Simulation summary

Mn (I-43m, #217) / r2SCAN (remark: doubtful) / DOS near E_F (about ±0.4 eV): 0.838 states/eV per atom / electron spin polarization in an energy window around E_F: -6.41 % / largest single-site spin moment (m_max): 4.247 μ_B; vs measured: ordered moment 1.9 μB (α, for Mn, site I, low temperature)
Ba2Cu4GeSb3 (C222), Bi substituting for Sb (4-fold site), 1 in 9 / r2SCAN / energy of substitution: 0.4 eV
SrBiBS4(001) surface (C2/m, #12), 14.6 Å slab / HSE12 / E_vac − E_CBM: 3.6 eV
BaInSnH (P3m1, #156), Pb substituting for In, 1/9 substitution / WC (remark: doubtful: it includes the strain energy of another functional's geometry) / energy of substitution: 0.9 eV